At the HISS level, a silicon dopant on a hafnium site ($\mathrm{Si_{Hf}}$) in orthorhombic HfO$_2$ (space group Pca2$_1$) (total spin moment of 1 μB in the -1 charge state and 0 μB in the -2 charge state) (remark: such barriers missed their lab check, and real ones can be far lower) shows an E$_b$,n (classical, CC diagram, q = -1 before capture) of 0.01 eV and an E$_b$ (Marcus), electron capture, q = -1 of 0.02 eV.
At the DD-r2SCAN level, substitutional Bi on the Al site in α-alumina (total magnetic moment 1 μB for q = +1 and 0 μB for q = 0) (remark: such barriers missed their lab check, and real ones can be far lower) shows a classical thermal barrier for hole capture from the 1D configuration-coordinate model, starting charge state 0 of 1.72 eV and a Marcus barrier for hole capture in charge state 0 of 1.23 eV.
According to HISS, a substitutional tellurium impurity paired with a substitutional antimony impurity ($\mathrm{Te_{Si}}$–$\mathrm{Sb_{Si}}$) in Si (total spin moment of 0 μB in the +1 charge state and 1 μB in the 0 charge state) (remark: it has rearranged away from the named sites; depends on the cell's size; from an extrapolated curve; such barriers missed their lab check, and real ones can be far lower) has an E$_b$,n (classical, CC diagram, q = +1 before capture) of 0.02 eV.